- Mo(110), with half a layer of O in threefold hollows (2×1), C atom (bonded to H and 2 C; one of 4 alike) of intact adsorbed benzotriazole, coverage 0.89 per nm²: r2SCAN ΔSCF on r2SCAN+rVV10 geometries (remark: not checked against measurements) core-level C 1s binding-energy shift (relative to C bonded to H and 2 C in gaseous benzotriazole, a mean over 4 such atoms, after adding the adsorbate-free surface's work function) -1.27 eV, initial-state part of the C 1s shift (relative to C bonded to H and 2 C in gaseous benzotriazole, a mean over 4 such atoms, after adding the adsorbate-free surface's work function) 1.25 eV, final-state (screening) part of the C 1s shift (relative to C bonded to H and 2 C in gaseous benzotriazole, a mean over 4 such atoms, after adding the adsorbate-free surface's work function) -2.52 eV
- clean Pd(111), C atom (bonded to 2 O and C) of intact adsorbed acetic acid, adsorbate coverage of 0.95 per nm²: r2SCAN ΔSCF on r2SCAN+rVV10 geometries (remark: not checked against measurements) core-level C 1s binding-energy shift (relative to C bonded to 2 O and C in gaseous AcOH, after adding the adsorbate-free surface's work function) -2.22 eV, initial-state part of the C 1s shift (relative to C bonded to 2 O and C in gaseous AcOH, after adding the adsorbate-free surface's work function) 1.42 eV, final-state (screening) part of the C 1s shift (relative to C bonded to 2 O and C in gaseous AcOH, after adding the adsorbate-free surface's work function) -3.64 eV
- hydroxylated monoclinic ZrO2(-111), with 4.5 bridging OH per nm², C atom (in C11H24HfN3; bonded to 3 H and N; one of 6 alike) of reacted HfCp(NMe2)3 (turned into C11H24HfN3 (with H from the slab, on O)), coverage 0.75 per nm²: PBEsol ΔSCF on r2SCAN+rVV10 geometries (remark: not checked against measurements; other products may be lower) core-level C 1s binding-energy shift (relative to C bonded to 3 H and N in gaseous HfCp(NMe2)3) -0.73 eV
- bare Co(0001), C atom (bonded to H and 2 C, and to 2 Co of the surface) of intact adsorbed MgCp2, coverage 1.19 per nm²: PBEsol ΔSCF on r2SCAN+rVV10 geometries (remark: not checked against measurements; partly dissociated, with a bond stretched by over 18%; at best metastable, as a reacted form is lower) core-level C 1s binding-energy shift (relative to C bonded to H, 2 C and Mg in gaseous MgCp2, after adding the adsorbate-free surface's work function) -0.26 eV
- bare α-Al2O3(0001), C atom (in C2H6ClSi; bonded to 3 H and Si; C-Si 1.83 Å) of reacted SiMe2Cl2 (split into C2H6ClSi (on O) and Cl (on Al)), coverage 0.73 per nm²: HSE06 ΔSCF on r2SCAN+rVV10 geometries (remark: not checked against measurements; other products may be lower) core-level C 1s binding-energy shift (relative to C bonded to 3 H and Si in gaseous SiMe2Cl2) -1.97 eV
- trimethylsilylated α-cristobalite SiO2(101) (2.4 OSiMe3/nm², 2.4 OH/nm²), C atom (in a molecule with no bond to the surface; bonded to N and 2 C; C-N 1.35 Å, C-C 1.40 to 1.41 Å) of intact adsorbed benzotriazole, adsorbate coverage of 0.61 per nm²: HSE06 ΔSCF on r2SCAN+rVV10 geometries (remark: not checked against measurements; one of several forms of this termination) core-level C 1s binding-energy shift (relative to C bonded to N and 2 C in gaseous benzotriazole, 1.36, 1.39 and 1.41 Å from its heavy neighbours) -0.81 eV
- Si3N4(0001) (β phase, NH2: 6.0 nm⁻², NH: 6.0 nm⁻²), C atom (in a molecule with no bond to the surface; bonded to 3 H and N; one of 8 alike) of intact adsorbed Ti(NMe2)4, adsorbate coverage of 0.67 per nm²: HSE06 ΔSCF on r2SCAN+rVV10 geometries (remark: not checked against measurements) core-level C 1s binding-energy shift (relative to C bonded to 3 H and N in gaseous Ti(NMe2)4, a mean over 8 such atoms) -0.91 eV
- nitrided SiO2/4H-SiC (polar faces), C atom (bonded to 4 Si at 1.87 to 1.90 Å; 2.4 Å from the defect's centre; 3.3 Å into the 4H-SiC from the interface at the C face (000-1) of 4H-SiC) at interstitial H (charge 0; spin moment 1 μB; 2.1 Å into the 4H-SiC from the interface at the C face (000-1) of 4H-SiC) in a stack: r2SCAN ΔSCF on HSE06 geometries (remark: atoms' shifts narrowly missed their lab check; one small model of the interface; the mean of any spin-split line) core-level C 1s binding-energy shift (relative to the mean line inside the 4H-SiC without the defect) 0.07 eV
- hydroxylated monoclinic HfO2(-111) surface (2.3 terminal OH/nm², 2.3 bridging OH/nm²), C atom (bonded to 2 H, O and C; one of 3 alike) of intact adsorbed (3-aminopropyl)triethoxysilane, adsorbate coverage of 0.76 per nm²: HSE06 ΔSCF on r2SCAN+rVV10 geometries (remark: not checked against measurements; partly dissociated, with a bond stretched by over 18%; a bond of the surface opens) core-level C 1s binding-energy shift (relative to C bonded to 2 H, O and C in gaseous APTES) -0.58 eV
- bare bixbyite In2O3(111), C atom (bonded to 2 O and C, and to O of the surface) of intact adsorbed acetic acid, coverage 0.56 per nm²: HSE06 ΔSCF on r2SCAN+rVV10 geometries (remark: not checked against measurements; at best metastable, as a reacted form is lower) core-level C 1s binding-energy shift (relative to C bonded to 2 O and C in gaseous AcOH) -2.15 eV
- AlN(10-10) (clean surface), C atom (bonded to 3 H and C; one of 2 alike) of intact adsorbed Ru(EtCp)2, adsorbate coverage of 0.59 per nm²: HSE06 ΔSCF on r2SCAN+rVV10 geometries (remark: not checked against measurements; partly dissociated, with a bond stretched by over 18%) core-level C 1s binding-energy shift (relative to C bonded to 3 H and C in gaseous Ru(EtCp)2) 0.00 eV
- clean CoSi2(111) with the surface stacking sequence Si/Co/Si, C atom (in a molecule with no bond to the surface; bonded to 2 H, C and Ga; one of 3 alike) of intact adsorbed GaEt3, adsorbate coverage of 0.91 per nm²: PBEsol ΔSCF on r2SCAN+rVV10 geometries (remark: not checked against measurements; at best metastable, as a reacted form is lower; a charge-transfer final state, so the main line may lie higher) core-level C 1s binding-energy shift (relative to C bonded to 2 H, C and Ga in gaseous GaEt3, after adding the adsorbate-free surface's work function) -1.96 eV
- (2×1)-reconstructed bare diamond(100) surface with unbuckled dimers, C atom (in C5H7O2; bonded to 2 O and 2 C) of reacted acetylacetone (enol) (split into C5H7O2 (on C) and H (on C)), adsorbate coverage of 0.99 per nm²: PBEsol ΔSCF on r2SCAN+rVV10 geometries (remark: not checked against measurements; other products may be lower) core-level C 1s binding-energy shift (relative to C bonded to O and 2 C in gaseous Hacac, 1.25, 1.43 and 1.50 Å from its heavy neighbours) 0.33 eV
- Si(100)-(2×1), with one F on each dimer atom, C atom (in C5H2F6O2; bonded to 3 F and C; C-F 1.33 to 1.36 Å, C-C 1.54 Å) of reacted hexafluoroacetylacetone (enol) (inserted into a surface Si-Si bond), coverage 0.85 per nm²: r2SCAN ΔSCF on r2SCAN+rVV10 geometries (remark: not checked against measurements; other products may be lower) core-level C 1s binding-energy shift (relative to C bonded to 3 F and C in gaseous Hhfac, 1.34, 1.34, 1.34 and 1.52 Å from its heavy neighbours) -1.33 eV, initial-state part of the C 1s shift (relative to C bonded to 3 F and C in gaseous Hhfac, 1.34, 1.34, 1.34 and 1.52 Å from its heavy neighbours) 0.44 eV, final-state (screening) part of the C 1s shift (relative to C bonded to 3 F and C in gaseous Hhfac, 1.34, 1.34, 1.34 and 1.52 Å from its heavy neighbours) -1.77 eV
- non-crystalline Ta2O5 carrying 4.7 OH per nm² of surface, C atom (in C4H10AlO; bonded to 3 H and Al) of the adsorbed product of the step O-H* + AlMe2(OiPr) → O-AlMe(OiPr)* + CH4, adsorbate coverage of 0.79 per nm²: HSE06 ΔSCF on r2SCAN+rVV10 geometries (remark: not checked against measurements; one small patch, and a learned potential made the glass; the surface is metastable, as it has a lower form; the product may have lower forms) core-level C 1s binding-energy shift (relative to C bonded to 3 H and Al in gaseous AlMe2(OiPr)) -1.63 eV
- bare Ru(0001), C atom (bonded to H, 2 C and Ru; one of 4 alike) of intact adsorbed tricarbonyl(1,3-cyclohexadiene)ruthenium, coverage 0.99 per nm²: PBEsol ΔSCF on r2SCAN+rVV10 geometries (remark: not checked against measurements; at best metastable, as a reacted form is lower; a charge-transfer final state, so the main line may lie higher) core-level C 1s binding-energy shift (relative to C bonded to H, 2 C and Ru in gaseous Ru(chd)(CO)3, a mean over 4 such atoms, after adding the adsorbate-free surface's work function) -1.38 eV
- 4H-SiC (space group P63mc), Si on C's site next to vanadium (V, which isn't a vacancy) on Si's site, 4H polytype, charge +3, on the C site with 4 Si at 1.88 to 1.90 Å, atom: C with 4 Si at 1.92 to 1.99 Å and 1 V at 2.08 Å, 2.1 Å from the defect: HSE06 ΔSCF on r2SCAN geometries (remark: such values missed their lab check) core-level C 1s binding-energy shift (relative to the same site in the perfect crystal) 1.88 eV, core-level C 1s binding-energy shift (relative to the mean over C's sites in the perfect crystal) 1.86 eV
- fluorinated w-ZnO(10-10), 11.9 F nm⁻², C atom (in C2H6In; bonded to 3 H and In; C-In 2.15 Å) of reacted InMe3 (split into C2H6In (on F and O) and CH3 (on Zn)), adsorbate coverage of 0.75 per nm²: HSE06 ΔSCF on r2SCAN+rVV10 geometries (remark: not checked against measurements; the surface is metastable, as it has a lower form; other products may be lower) core-level C 1s binding-energy shift (relative to C bonded to 3 H and In in gaseous InMe3) 0.87 eV
- clean Al(111), C atom (in C4H10AlO; bonded to 3 H and Al) of the adsorbed product of the step AlMe2(OiPr) → AlMe(OiPr)* + Me*, adsorbate coverage of 0.91 per nm²: r2SCAN ΔSCF on r2SCAN+rVV10 geometries (remark: not checked against measurements; the product may have lower forms; the hole is probably overscreened in this small cell) core-level C 1s binding-energy shift (relative to C bonded to 3 H and Al in gaseous AlMe2(OiPr), after adding the adsorbate-free surface's work function) -1.53 eV, final-state (screening) part of the C 1s shift (relative to C bonded to 3 H and Al in gaseous AlMe2(OiPr), after adding the adsorbate-free surface's work function) -2.11 eV
- amorphous InGaZnO4 with 6.9 OH per nm², C atom (in C6H16N2Zr; bonded to 3 H and N; one of 2 alike) of the adsorbed product of the step O-H* + O-Zr(NEtMe)3* → (O)2Zr(NEtMe)2* + HNEtMe (earlier: Zr(NEtMe)4 binds at O-H and loses NEtMe as HNEtMe), coverage 0.86 per nm²: HSE06 ΔSCF on r2SCAN+rVV10 geometries (remark: not checked against measurements; one small patch, and a learned potential made the glass; the surface is metastable, as it has a lower form; the product may have lower forms) core-level C 1s binding-energy shift (relative to C bonded to 3 H and N in gaseous Zr(NEtMe)4, a mean over 4 such atoms) -0.54 eV
- bare Cu(111), C atom (in C10H14CuO4; bonded to H, 2 C and Cu) of the adsorbed product of the step Cu(acac)2 → Cu(acac)* + acac*, coverage 1.14 per nm²: RPBE ΔSCF on r2SCAN+rVV10 geometries (remark: not checked against measurements; the product may have lower forms) core-level C 1s binding-energy shift (relative to C bonded to 4 H in gaseous CH4, after adding the adsorbate-free surface's work function) -2.13 eV
- GaAs(110) (clean surface), C atom (bonded to 2 H, C and Al; one of 2 alike) of intact adsorbed AlEt3, adsorbate coverage of 0.74 per nm²: PBEsol ΔSCF on r2SCAN+rVV10 geometries (remark: not checked against measurements; partly dissociated, with a bond stretched by over 18%) core-level C 1s binding-energy shift (relative to C bonded to 2 H, C and Al in gaseous AlEt3) -0.86 eV
- pristine β-Ga2O3(010), C atom (bonded to 3 H and Si; C-Si 1.88 Å) of intact adsorbed SiMe2(NMe2)2, adsorbate coverage of 0.73 per nm²: HSE06 ΔSCF on r2SCAN+rVV10 geometries (remark: not checked against measurements; the surface is metastable, as it has a lower form; at best metastable, as a reacted form is lower) core-level C 1s binding-energy shift (relative to C bonded to 3 H and Si in gaseous SiMe2(NMe2)2) 1.53 eV
- TiN(100) (clean surface), C atom (in C10H24N3W; bonded to 3 H and C; one of 6 alike) of the adsorbed product of the step W(NtBu)2(NMe2)2 → W(NtBu)2(NMe2)* + NMe2*, adsorbate coverage of 0.86 per nm²: r2SCAN ΔSCF on r2SCAN+rVV10 geometries (remark: not checked against measurements; the product may have lower forms; the hole is probably overscreened in this small cell) core-level C 1s binding-energy shift (relative to C bonded to 3 H and C in gaseous W(NtBu)2(NMe2)2, after adding the adsorbate-free surface's work function) -1.63 eV, final-state (screening) part of the C 1s shift (relative to C bonded to 3 H and C in gaseous W(NtBu)2(NMe2)2, after adding the adsorbate-free surface's work function) -1.57 eV